DFT results

neutral C atom interacting with a neutral Ar atom in vacuum, lowest-energy electronic solution found, vs. two non-interacting atoms
functional: scalar-relativistic ωB97M-V
remark: not checked against measurements
interaction energy (1.4 Å apart): 4.249 eV
interaction energy (1.5 Å apart): 2.879 eV
interaction energy (1.6 Å apart): 1.986 eV
interaction energy (1.8 Å apart): 0.954 eV
interaction energy (2 Å apart): 0.433 eV
interaction energy (2.2 Å apart): 0.171 eV

InGaZnO₄ (amorphous, low density, 5.53 g/cm³), O atom (bonded to 3 In and 1 Ga; 2.68 Å from the defect) at interstitial H (charge -1; as H on metal; nearest metals In at 2.0 Å, In at 2.0 Å, Zn at 2.4 Å, Zn at 2.9 Å and In at 3.1 Å)
functional: r²SCAN
remark: not checked against measurements; a learned potential made the glass; usually not the lowest form at this charge; without the cell's charged background, about 0.2 eV higher per unit of positive charge; with the core hole its sign may differ
initial-state O 1s binding-energy shift (relative to its element's mean in the defect-free film): 0.21 eV
initial-state O 1s binding-energy shift (relative to the same atom without the defect): -0.02 eV

amorphous Ga₂O₃, O atom (bonded to 3 Ga; to 4 Ga without the defect; 2.02 Å from the defect) at an O vacancy (charge +2; the missing O was bonded to 3 Ga; nearest metals Ga at 2.2 Å, Ga at 2.3 Å, Ga at 2.7 Å, Ga at 3.3 Å and Ga at 3.8 Å)
functional: LAK on r2SCAN geometries
remark: such values missed their lab check; a learned potential made the glass
quadrupole coupling C_Q of ¹⁷O: 4.32 MHz

aqueous reaction H2O + Si(OH)3(OSi(OH)2(OSi(OH)3)) → Si(OH)4 + Si(OH)3(OSi(OH)3), non-ionized species at 1 mol·L⁻¹ in pure water, solvent not modeled explicitly
functional: DLPNO-CCSD(T)/CBS//B3LYP-D4 plus ωB97M-V/SMD solvation
remark: checked against only a few measurements
Gibbs energy of reaction at 25 °C: 6.4 kJ/mol